Simulation summary

wurtzite InN (P63mc), W on In's site, charge +3, no free-carrier scattering, 1e20 defects/cm³, averaged over directions; r2SCAN + T-matrix and Boltzmann transport (remark: this method missed its lab check on dopants that give free carriers; the defect's scattering is probably a little low); κ$_{lat}$ at 300 K with boundary scattering (L = 20 nm) 8.62 W m-1 K-1; κ$_{lat}$ at 300 K with boundary scattering (L = 100 nm) 17.2 W m-1 K-1; κ$_{lat}$ at 300 K with boundary scattering (L = 1000 nm) 31.2 W m-1 K-1
zinc-blende boron monophosphide (F$\bar{4}$3m), Mo at the B position (MoB), charge state q = 0, spin S = 1/2, defect density 1×10²⁰ cm⁻³; r2SCAN + T-matrix and Boltzmann transport (remark: this method missed its lab check; leaves out scattering by the defect's spin or reorientation; rough, as its electronic state depends on the k-points); κ$_{lat}$ at 300 K with boundary scattering (L = 20 nm) 25.3 W m-1 K-1; κ$_{lat}$ at 300 K with boundary scattering (L = 100 nm) 52.1 W m-1 K-1; κ$_{lat}$ at 300 K with boundary scattering (L = 1000 nm) 79.5 W m-1 K-1
monoclinic ZrO2 (P21/c), C on O's site, threefold O site, charge -2, no free-carrier scattering, 1e20 defects/cm³, averaged over directions; HSE06 (partly with r2SCAN force constants) + T-matrix and Boltzmann transport (remark: the same calculation in r2SCAN missed its lab check on dopants that give free carriers; the defect's scattering is probably a little low; the host's anharmonic force constants fit less well than usual); lattice thermal conductivity at 300 K with defect scattering from force-constant changes only 9.08 W m-1 K-1
beta-trisilicon tetranitride, As at the N position (AsN), Wyckoff 6h (N), charge -2, As off-centre, without free-carrier scattering, 1e20 cm⁻³ defects, averaged over crystal directions; r2SCAN + T-matrix and Boltzmann transport (remark: this method missed its lab check on dopants that give free carriers; the defect's scattering is probably a little low; may not be converged in the phonon mesh; this method makes the pure crystal's conductivity far too high); κ$_{lat}$ at 300 K with boundary scattering (L = 20 nm) 14.6 W m-1 K-1; κ$_{lat}$ at 300 K with boundary scattering (L = 100 nm) 24.1 W m-1 K-1; κ$_{lat}$ at 300 K with boundary scattering (L = 1000 nm) 37.4 W m-1 K-1
4H-carborundum, W at the C position (WC), 4H polytype, C(h) site, +3 charge state, 1 unpaired electron, off-site W akin to an interstitial adjacent to a vacancy, 1×10^20 cm⁻³ defects, no phonon–carrier scattering, directional average; HSE06 (partly with r2SCAN force constants) + T-matrix and Boltzmann transport (remark: the same calculation in r2SCAN missed its lab check on dopants that give free carriers; leaves out scattering by the defect's spin or reorientation; from a small supercell, whose images affect the defect strongly); lattice thermal conductivity κ$_L$ at 300 K in the mass-only approximation for defect scattering 138 W m-1 K-1
wurtzite aluminium nitride (P6$_3$mc), Co at the Al position (CoAl), N$_{defect}$ = 1e20 cm^-3, charge state +2, free-carrier scattering omitted; r2SCAN + T-matrix and Boltzmann transport (remark: this method missed its lab check on dopants that give free carriers; the defect's scattering is probably a little low); κ$_{lat}$ perpendicular to c at 300 K 183 W m-1 K-1; lattice thermal conductivity along the c axis at 300 K 171 W m-1 K-1
C (Fd-3m), Fe on C's site, charge +1, 1 unpaired electron, no free-carrier scattering, 1e20 defects/cm³; r2SCAN + T-matrix and Boltzmann transport (remark: this method missed its lab check on dopants that give free carriers; leaves out scattering by the defect's spin or reorientation); κ$_{lat}$ at 300 K with boundary scattering (L = 20 nm) 63.6 W m-1 K-1; κ$_{lat}$ at 300 K with boundary scattering (L = 100 nm) 174 W m-1 K-1; κ$_{lat}$ at 300 K with boundary scattering (L = 1000 nm) 339 W m-1 K-1
rutile tin(IV) oxide, Cl at the O position (ClO), N$_{defect}$ = 1e20 cm^-3, charge state +1, free-carrier scattering omitted; PBEsol (partly with r2SCAN force constants) + T-matrix and Boltzmann transport (remark: the same calculation in r2SCAN missed its lab check on dopants that give free carriers; the defect's scattering is probably a little low); κ$_{lat}$ perpendicular to c at 300 K 27.0 W m-1 K-1; lattice thermal conductivity along the c axis at 300 K 39.6 W m-1 K-1
zinc-blende GeSi, S at the Ge position (SGe), ordered approximant, 1×10²⁶ neutral defects/m³; r2SCAN + T-matrix and Boltzmann transport (remark: this method missed its lab check; rough, as its electronic state depends on the k-points; the real, disordered material conducts heat much less well; rough, as a distortion around the defect is nearly unstable; sensitive to a small gap between the defect's levels); lattice thermal conductivity κ$_L$ at 300 K in the mass-only approximation for defect scattering 96.1 W m-1 K-1; lattice thermal conductivity at 300 K with defect scattering from force-constant changes only 22.4 W m-1 K-1
alpha-Ga2O3 (R-3c), interstitial Mg, charge +2, no free-carrier scattering, 1e20 defects/cm³, averaged over directions; r2SCAN + T-matrix and Boltzmann transport (remark: this method missed its lab check on dopants that give free carriers; the defect's scattering is probably a little low); κ$_L$ (300 K, massless defect, IFC perturbation only) 13.5 W m-1 K-1
AlSb (F-43m), S on Sb's site, charge +1, no free-carrier scattering, 1e20 defects/cm³; PBEsol (partly with r2SCAN force constants) + T-matrix and Boltzmann transport (remark: the same calculation in r2SCAN missed its lab check on dopants that give free carriers; the defect's scattering is probably a little low); κ$_{lat}$ at 300 K with boundary scattering (L = 20 nm) 3.78 W m-1 K-1; κ$_{lat}$ at 300 K with boundary scattering (L = 100 nm) 7.61 W m-1 K-1; κ$_{lat}$ at 300 K with boundary scattering (L = 1000 nm) 15.3 W m-1 K-1
wurtzite zinc monoxide, Ce at the Zn position (CeZn), charge state +2, free-carrier scattering neglected, defect concentration 1 × 10²⁰ cm⁻³, directionally averaged; HSE06 (partly with r2SCAN force constants) + T-matrix and Boltzmann transport (remark: the same calculation in r2SCAN missed its lab check on dopants that give free carriers; the defect's scattering is probably a little low); κ$_{lat}$ at 300 K with boundary scattering (L = 20 nm) 8.15 W m-1 K-1; κ$_{lat}$ at 300 K with boundary scattering (L = 100 nm) 13.0 W m-1 K-1; κ$_{lat}$ at 300 K with boundary scattering (L = 1000 nm) 17.8 W m-1 K-1
zinc-blende indium monophosphide (F$\bar{4}$3m), Cu interstitial (Cu$_{\mathrm{i}}$), N$_{defect}$ = 1e20 cm^-3, charge state +1, free-carrier scattering omitted; HSE06 (partly with r2SCAN force constants) + T-matrix and Boltzmann transport (remark: the same calculation in r2SCAN missed its lab check on dopants that give free carriers; the defect's scattering is probably a little low; rough, as it relaxed to another structure than r2SCAN's; that move may be an artifact of one k-point); κ$_{lat}$ at 300 K with boundary scattering (L = 20 nm) 3.92 W m-1 K-1; κ$_{lat}$ at 300 K with boundary scattering (L = 100 nm) 8.68 W m-1 K-1; κ$_{lat}$ at 300 K with boundary scattering (L = 1000 nm) 16.9 W m-1 K-1
rhombohedral IGZO (R3m), As at the O position (AsO), 1×10²⁰ cm⁻³ neutral defects on Ga1Zn3-coordinated oxygen sites of the ordered structure, 1 unpaired spin each; HSE06 (partly with r2SCAN force constants) + T-matrix and Boltzmann transport (remark: the same calculation in r2SCAN missed its lab check; leaves out scattering by the defect's spin or reorientation; the real, disordered material conducts heat much less well); κ$_{lat}$ perpendicular to c at 300 K 15.5 W m-1 K-1; lattice thermal conductivity along the c axis at 300 K 10.6 W m-1 K-1
cubic indium monoarsenide (F$\bar{4}$3m), Cr at the In position (CrIn), charge state +1, 2 unpaired electrons, free-carrier scattering neglected, defect concentration 1 × 10²⁰ cm⁻³; HSE06 (partly with r2SCAN force constants) + T-matrix and Boltzmann transport (remark: the same calculation in r2SCAN missed its lab check on dopants that give free carriers; the defect's scattering is probably a little low; leaves out scattering by the defect's spin or reorientation); κ$_{lat}$ at 300 K with boundary scattering (L = 20 nm) 2.81 W m-1 K-1; κ$_{lat}$ at 300 K with boundary scattering (L = 100 nm) 5.63 W m-1 K-1; κ$_{lat}$ at 300 K with boundary scattering (L = 1000 nm) 10.8 W m-1 K-1
hexagonal gallium mononitride, Li at the Ga position (LiGa), uncharged, 2 unpaired electrons per defect, mean over crystal directions; r2SCAN + T-matrix and Boltzmann transport (remark: this method missed its lab check; leaves out scattering by the defect's spin or reorientation; the change in the bonds probably reaches beyond the atoms calculated; sensitive to a small gap between the defect's levels); 300 K lattice thermal conductivity at a defect density of 1E17 cm-3 240 W m-1 K-1; lattice thermal conductivity (LTC) with 1 × 10^18 defects/cm^3 at T = 300 K 232 W m-1 K-1; k$_L$ (300 K, defect conc. 1e19 cm⁻³) 189 W m-1 K-1; phonon thermal conductivity at 300 K and a defect density of 1 × 10²⁰ cm⁻³ 90.2 W m-1 K-1